Computed values

At the SG4 level, a neutral Si-on-In antisite in Zr4InSiC2 (space group P-6m2) (32-atom cell, from the pure elements) (remark: doubtful: it includes the strain energy of another functional's geometry) shows a defect formation energy of 0.19 eV.
According to r2SCAN, a neutral Sr vacancy in SrIrSi (space group P4/nmm) (24-atom cell, from the pure elements) has a defect formation energy of 2.56 eV.
According to r2SCAN, a neutral missing Sr atom (V_Sr) (11-fold site) in trigonal SiSn2Sr6 (space group #157) (27-atom cell, from the pure elements) (remark: doubtful: a label or description may not fit the structure that was computed) has a defect formation energy of 1.78 eV.
At the HSE06+D3(BJ) level, a neutral missing S atom (V_S) in monoclinic Hf3S2Se6Ti (space group #12) (36-atom cell, from the pure elements) (remark: doubtful: it includes the strain energy of another functional's geometry) shows a defect formation energy of 4.23 eV.